Computed values

With r2SCAN+rVV10, we obtain for the clean Cu(111) surface after uptake of 9.1 Br atoms/nm² (0.66 nm² cell) (remark: a rebuilt layer, which a real surface needn't reach) a mean Bader charge of lifted surface Cu bonded to 4 Br from the added atoms, before modification of -0.03 e, a mean Bader charge after the modification, lifted surface Cu bonded to 4 Br of the added atoms of 0.54 e, a mean interatomic distance r(Cu–Cu) in the intact back bonds before the surface is modified, for a lifted surface Cu that goes on to bind 4 added Br of 2.518 Å and an average length of the intact Cu–Cu back bonds after surface modification, for a lifted surface Cu bonded to 4 added Br of 2.586 Å. With r2SCAN+rVV10, we obtain for the clean Pt(111) surface after uptake of 11.2 O atoms/nm² (0.80 nm² cell) (remark: a rebuilt layer, which a real surface needn't reach; r2SCAN+rVV10's magnetism here may be an artefact) a mean Bader charge of lifted surface Pt bonded to 4 O from the added atoms, before modification of -0.06 e, a mean Bader charge after the modification, lifted surface Pt bonded to 4 O of the added atoms of 1.13 e, a mean interatomic distance r(Pt–Pt) in the intact back bonds before the surface is modified, for a lifted surface Pt that goes on to bind 4 added O of 2.776 Å and an average length of the intact Pt–Pt back bonds after surface modification, for a lifted surface Pt bonded to 4 added O of 3.080 Å. With r2SCAN+rVV10, we obtain for α-cristobalite SiO2(101) with 4.9 single silanols per nm², after adsorbing 0.6 HF per nm² (1.63 nm² cell) a mean QTAIM (Bader) atomic charge in the starting surface, surface Si subsequently bonded to 1 added F of 3.35 e, an average Bader charge on surface Si atoms with 1 added F, after surface modification of 3.37 e, a mean Si–O back-bond length before modification, for back bonds that stay intact, surface Si bonded to 1 of the added F of 1.617 Å and a final mean length of surviving Si–O back bonds at surface Si coordinated by 1 added F of 1.604 Å. With r2SCAN+rVV10, we obtain for initially bare amorphous HfO2, after replacing 7.5 O per nm² by S (1.20 nm² cell) (remark: a rebuilt layer, which a real surface needn't reach; one patch of a glass that a learned potential made; the slab may be too thin) a mean QTAIM (Bader) atomic charge in the starting surface, surface Hf subsequently bonded to 1 added S of 2.68 e, an average Bader charge on surface Hf atoms with 1 added S, after surface modification of 2.61 e, a mean Hf–O back-bond length before modification, for back bonds that stay intact, surface Hf bonded to 1 of the added S of 2.105 Å and a final mean length of surviving Hf–O back bonds at surface Hf coordinated by 1 added S of 2.109 Å. Calculations on TiO2(110) (rutile, initially clean) + 2.6 HCl(ads) per nm² (1.15 nm² cell) with r2SCAN+rVV10 (remark: sensitive to the slab's thickness) yield a mean QTAIM (Bader) atomic charge in the starting surface, surface Ti subsequently bonded to 1 added Cl of 2.33 e, an average Bader charge on surface Ti atoms with 1 added Cl, after surface modification of 2.32 e, a mean Ti–O back-bond length before modification, for back bonds that stay intact, surface Ti bonded to 1 of the added Cl of 1.911 Å and a final mean length of surviving Ti–O back bonds at surface Ti coordinated by 1 added Cl of 1.987 Å. Calculations on GaN(10-10), bare before modification, with each of 1.0 N per nm² replaced by 3 Cl (0.99 nm² cell) with r2SCAN+rVV10 yield a mean QTAIM (Bader) atomic charge in the starting surface, surface Ga subsequently bonded to 1 added Cl of 1.62 e, an average Bader charge on surface Ga atoms with 1 added Cl, after surface modification of 1.67 e, a mean Ga–N back-bond length before modification, for back bonds that stay intact, surface Ga bonded to 1 of the added Cl of 1.918 Å and a final mean length of surviving Ga–N back bonds at surface Ga coordinated by 1 added Cl of 1.939 Å. With r2SCAN+rVV10, we obtain for initially pristine α-Al2O3(0001) with HCl adsorbed at 7.3 nm⁻² (1.37 nm² cell) (remark: a rebuilt layer, which a real surface needn't reach) a mean QTAIM (Bader) atomic charge in the starting surface, surface Al subsequently bonded to 1 added Cl of 2.55 e, an average Bader charge on surface Al atoms with 1 added Cl, after surface modification of 2.56 e, a mean Al–O back-bond length before modification, for back bonds that stay intact, surface Al bonded to 1 of the added Cl of 1.687 Å and a final mean length of surviving Al–O back bonds at surface Al coordinated by 1 added Cl of 1.776 Å. Calculations on HBr-covered MgO(100) (2.8 HBr/nm², initially bare) (1.41 nm² cell) with r2SCAN+rVV10 (remark: a rebuilt layer, which a real surface needn't reach) yield a mean QTAIM (Bader) atomic charge in the starting surface, surface Mg subsequently bonded to 1 added Br of 1.74 e, an average Bader charge on surface Mg atoms with 1 added Br, after surface modification of 1.74 e, a mean Mg–O back-bond length before modification, for back bonds that stay intact, surface Mg bonded to 1 of the added Br of 2.095 Å and a final mean length of surviving Mg–O back bonds at surface Mg coordinated by 1 added Br of 2.137 Å. Calculations on initially bare InP(110), after adsorbing 1.4 F per nm² (1.47 nm² cell) with r2SCAN+rVV10 yield a mean QTAIM (Bader) atomic charge in the starting surface, surface P subsequently bonded to 1 added F of -0.82 e, an average Bader charge on surface P atoms with 1 added F, after surface modification of 0.19 e, a mean P–In back-bond length before modification, for back bonds that stay intact, surface P bonded to 1 of the added F of 2.528 Å and a final mean length of surviving P–In back bonds at surface P coordinated by 1 added F of 2.598 Å. With r2SCAN+rVV10, we obtain for Si0.5Ge0.5(100), with OH on each dimer's Si and H on its Ge, on alternate sides of the row, after replacing 2.4 OH per nm² by Cl (1.23 nm² cell) (remark: one random arrangement of the alloy) a mean QTAIM (Bader) atomic charge in the starting surface, surface Si subsequently bonded to 1 added Cl of 1.08 e, an average Bader charge on surface Si atoms with 1 added Cl, after surface modification of 0.84 e, a pre-modification mean length of intact back-bonds to Ge and Si at surface Si sites that receive 1 added Cl of 2.405 Å and an average length of intact back bonds to Ge and Si after modification, for surface Si bonded to 1 added Cl of 2.401 Å. With r2SCAN+rVV10, we obtain for a rearranged form of fluorinated β-Ga2O3(010), with terminal F and bridging F, after adsorbing 4.4 HF per nm² (1.37 nm² cell) (remark: a rebuilt layer, which a real surface needn't reach) a mean Bader charge of lifted surface O bonded to 2 H from the added atoms, before modification of -1.31 e, a mean Bader charge after the modification, lifted surface O bonded to 2 H of the added atoms of -1.21 e, a mean intact O–Ga back-bond length prior to modification for a raised surface O atom that binds 2 added H of 1.862 Å and an average length of the remaining back bonds to Ga on the modified surface, for lifted surface O binding 2 added H of 1.943 Å. With r2SCAN+rVV10, we obtain for HCl-covered Si(110):H (one H atop each top-layer Si atom, 2.4 adsorbed HCl per nm²) (1.25 nm² cell) (remark: a rebuilt layer, which a real surface needn't reach) a mean Bader charge of lifted surface Si bonded to 2 Cl from the added atoms, before modification of 0.67 e, a mean interatomic distance r(Si–Si) in the intact back bonds before the surface is modified, for a lifted surface Si that goes on to bind 2 added Cl of 2.344 Å and an average length of the intact Si–Si back bonds after surface modification, for a lifted surface Si bonded to 2 added Cl of 2.338 Å. With r2SCAN+rVV10, we obtain for the clean Mo(100) surface after uptake of 20.2 Cl atoms/nm² (0.79 nm² cell) (remark: a rebuilt layer, which a real surface needn't reach; r2SCAN+rVV10's magnetism here may be an artefact) a mean QTAIM (Bader) atomic charge in the starting surface, surface Mo subsequently bonded to 1 added Cl of 0.05 e, an average Bader charge on surface Mo atoms with 1 added Cl, after surface modification of 0.29 e, a mean Mo–Mo back-bond length before modification, for back bonds that stay intact, surface Mo bonded to 1 of the added Cl of 2.707 Å and a post-modification average Mo–Mo back-bond distance (unbroken bonds) at surface Mo sites with 1 added Cl of 2.699 Å. Calculations on initially bare bixbyite In2O3(111), after replacing 3.4 O per nm² by S (1.78 nm² cell) with r2SCAN+rVV10 yield a mean QTAIM (Bader) atomic charge in the starting surface, surface In subsequently bonded to 1 added S of 1.91 e, an average Bader charge on surface In atoms with 1 added S, after surface modification of 1.80 e, a mean In–O back-bond length before modification, for back bonds that stay intact, surface In bonded to 1 of the added S of 2.186 Å and a final mean length of surviving In–O back bonds at surface In coordinated by 1 added S of 2.173 Å. Calculations on β-Si3N4(0001) with 6.0 NH2 per nm² and 6.0 NH per nm², after exchanging 6.0 NH2 per nm² for Cl (1.50 nm² cell) with r2SCAN+rVV10 yield a mean QTAIM (Bader) atomic charge in the starting surface, surface Si subsequently bonded to 1 added Cl of 3.22 e, an average Bader charge on surface Si atoms with 1 added Cl, after surface modification of 3.18 e, a mean Si–N back-bond length before modification, for back bonds that stay intact, surface Si bonded to 1 of the added Cl of 1.723 Å and a final mean length of surviving Si–N back bonds at surface Si coordinated by 1 added Cl of 1.708 Å. Calculations on initially bare RuAl(110), after adsorbing 23.9 F per nm² (1.00 nm² cell) with r2SCAN+rVV10 (remark: a rebuilt layer, which a real surface needn't reach; r2SCAN+rVV10's magnetism here may be an artefact) yield a mean QTAIM (Bader) atomic charge in the starting surface, surface Al subsequently bonded to 3 added F of 1.72 e, an average Bader charge on surface Al atoms with 3 added F, after surface modification of 2.34 e, a mean Al–Ru back-bond length before modification, for back bonds that stay intact, surface Al bonded to 3 of the added F of 2.565 Å and a final mean length of surviving Al–Ru back bonds at surface Al coordinated by 3 added F of 2.414 Å. With r2SCAN+rVV10, we obtain for originally adsorbate-free Ge(100) with buckled dimer rows in p(2×2) order, with 3.1 HCl nm⁻² added by adsorption (1.28 nm² cell) a mean QTAIM (Bader) atomic charge in the starting surface, surface Ge subsequently bonded to 1 added Cl of 0.10 e, an average Bader charge on surface Ge atoms with 1 added Cl, after surface modification of 0.48 e, a mean Ge–Ge back-bond length before modification, for back bonds that stay intact, surface Ge bonded to 1 of the added Cl of 2.529 Å and a post-modification average Ge–Ge back-bond distance (unbroken bonds) at surface Ge sites with 1 added Cl of 2.469 Å. With r2SCAN+rVV10, we obtain for Cl-substituted, OH-terminated amorphous InGaZnO4 (rearranged, 5.2 OH nm⁻² replaced) (1.16 nm² cell) (remark: a rebuilt layer, which a real surface needn't reach; one patch of a glass that a learned potential made) a mean QTAIM (Bader) atomic charge in the starting surface, surface In subsequently bonded to 2 added Cl of 1.98 e, an average Bader charge on surface In atoms with 2 added Cl, after surface modification of 1.89 e, a mean In–O back-bond length before modification, for back bonds that stay intact, surface In bonded to 2 of the added Cl of 2.204 Å and a final mean length of surviving In–O back bonds at surface In coordinated by 2 added Cl of 2.122 Å. Calculations on ZrO2(-111) (monoclinic, initially bare) after O → S substitution at 10.5 nm⁻² (1.33 nm² cell) with r2SCAN+rVV10 (remark: a rebuilt layer, which a real surface needn't reach) yield a mean QTAIM (Bader) atomic charge in the starting surface, surface Zr subsequently bonded to 3 added S of 2.65 e, an average Bader charge on surface Zr atoms with 3 added S, after surface modification of 2.45 e, a mean Zr–O back-bond length before modification, for back bonds that stay intact, surface Zr bonded to 3 of the added S of 2.189 Å and a final mean length of surviving Zr–O back bonds at surface Zr coordinated by 3 added S of 2.122 Å. With r2SCAN+rVV10, we obtain for the clean Ag(100) surface after uptake of 3.0 Br atoms/nm² (1.33 nm² cell) a mean QTAIM (Bader) atomic charge in the starting surface, surface Ag subsequently bonded to 1 added Br of -0.02 e, an average Bader charge on surface Ag atoms with 1 added Br, after surface modification of 0.10 e, a mean Ag–Ag back-bond length before modification, for back bonds that stay intact, surface Ag bonded to 1 of the added Br of 2.870 Å and a post-modification average Ag–Ag back-bond distance (unbroken bonds) at surface Ag sites with 1 added Br of 2.875 Å. With r2SCAN+rVV10, we obtain for AlN(10-10), with one F on each top Al and one H on each top N, after replacing 2.2 N per nm² by 3 F each (0.93 nm² cell) (remark: a rebuilt layer, which a real surface needn't reach) a mean QTAIM (Bader) atomic charge in the starting surface, surface Al subsequently bonded to 1 added F of 2.51 e, an average Bader charge on surface Al atoms with 1 added F, after surface modification of 2.54 e, a mean Al–N back-bond length before modification, for back bonds that stay intact, surface Al bonded to 1 of the added F of 1.888 Å and a final mean length of surviving Al–N back bonds at surface Al coordinated by 1 added F of 1.870 Å. Calculations on initially bare CoSi2(111), ending in a Si-Co-Si trilayer, after adsorbing 24.6 H per nm² (1.10 nm² cell) with r2SCAN+rVV10 (remark: a rebuilt layer, which a real surface needn't reach) yield a mean QTAIM (Bader) atomic charge in the starting surface, surface Si subsequently bonded to 1 added H of 0.47 e, an average Bader charge on surface Si atoms with 1 added H, after surface modification of 1.24 e, a mean Si–Co back-bond length before modification, for back bonds that stay intact, surface Si bonded to 1 of the added H of 2.283 Å and a final mean length of surviving Si–Co back bonds at surface Si coordinated by 1 added H of 2.291 Å. Calculations on monolayer MoS2 with 5.7 × 10¹⁴ cm⁻² of its sulfur atoms replaced by chlorine (1.40 nm² cell) with r2SCAN+rVV10 (remark: a rebuilt layer, which a real surface needn't reach) yield a mean QTAIM (Bader) atomic charge in the starting surface, surface Mo subsequently bonded to 1 added Cl of 1.33 e, an average Bader charge on surface Mo atoms with 1 added Cl, after surface modification of 1.33 e, a mean Mo–S back-bond length before modification, for back bonds that stay intact, surface Mo bonded to 1 of the added Cl of 2.403 Å and a final mean length of surviving Mo–S back bonds at surface Mo coordinated by 1 added Cl of 2.413 Å. Calculations on the clean Ir(111) surface after uptake of 7.9 H atoms/nm² (0.76 nm² cell) with r2SCAN+rVV10 yield a mean QTAIM (Bader) atomic charge in the starting surface, surface Ir subsequently bonded to 1 added H of -0.07 e, an average Bader charge on surface Ir atoms with 1 added H, after surface modification of 0.02 e, a mean Ir–Ir back-bond length before modification, for back bonds that stay intact, surface Ir bonded to 1 of the added H of 2.699 Å and a post-modification average Ir–Ir back-bond distance (unbroken bonds) at surface Ir sites with 1 added H of 2.710 Å.